First-principles data

ωB97X-D3(BJ) run on gas-phase ligand exchange MoH2(EtCp)2 + SiH3N(CH3)2 → MoH(N(CH3)2)(EtCp)2 + SiH4 finished: length of the reacting Mo–H bond in the first reactant = 1.67 angstrom, Mayer bond order (MBO) of the reactive Mo–H bond in the first reactant = 0.84, Hirshfeld charge of Mo in the first reactant = 0.35 e, length of the reacting Si–N bond in the second reactant = 1.72 angstrom, Mayer bond order of the second reactant's reacting silicon–nitrogen bond = 1.11, Hirshfeld charge on Si in the second reactant = 0.34 e
ωB97X-D3(BJ) run on gas-phase metathesis reaction Mo(N(CH3)2)4 + Si2H6 ⟶ MoH(N(CH3)2)3 + CH3N(CH3)SiH2SiH3 finished: d(Mo–H) of the new bond in the first product = 1.69 angstrom, BO_Mayer(Mo–H) of the new bond in product 1 = 0.92, Hirshfeld atomic charge of molybdenum in product 1 = 0.62 e, Si–N internuclear separation for the new bond in the second-listed product = 1.72 angstrom, MBO(Si–N) for the new bond in the second product = 1.12, q_Hirshfeld(Si) at the reaction site in the second product = 0.26 e